Calculated properties

r²SCAN predicts that SrIr2In8 in Pbam has a states at the Fermi level of 0.18 per eV per atom.
HSE06 gives Ba2Fe2AlF11 in P32 a theoretical least direct gap of 4.00 eV.
r²SCAN gives HfTa4Mn5 in P4/mmm a mean Bader charge (Hf) of 1.16 e, a mean Bader charge (Ta) of 0.72 e and a mean Bader charge (Mn) of -0.81 e.
In experiments on CuAl (body-centred orthorhombic), the Young's modulus is 138 GPa. In experiments on CuAl (η, C2/m), the density is 5.31 g/cm³. r²SCAN predicts that CuAl in Cm has a shear modulus of 59.8 GPa, a Young's modulus of 156 GPa, a Poisson ratio of 0.30, a density of 5.73 g/cm³, a hydrostatic bulk modulus of 129 GPa and a universal anisotropy index of 0.29.
r²SCAN gives AuSbOS in P21 a theoretical band gap of 2.24 eV.
r²SCAN gives Y3PtAg2In3 in P-62m an electrons per atom (filled shells, Y 4d) of 2.0, a band centre from the Fermi level (filled shells, Y 4d) of -2.09 eV, an electrons per atom (filled shells, Pt 5d) of 9.0, a band centre from the Fermi level (filled shells, Pt 5d) of -3.39 eV, an electrons per atom (filled shells, Ag 4d) of 9.7 and a band centre from the Fermi level (filled shells, Ag 4d) of -5.34 eV.
HSE06 gives C9H6CoN8O2 in C2 a theoretical band gap of 3.31 eV.
r2SCAN+rVV10 predicts that C3H5NS2 in P-1 has a theoretical least direct gap of 3.04 eV.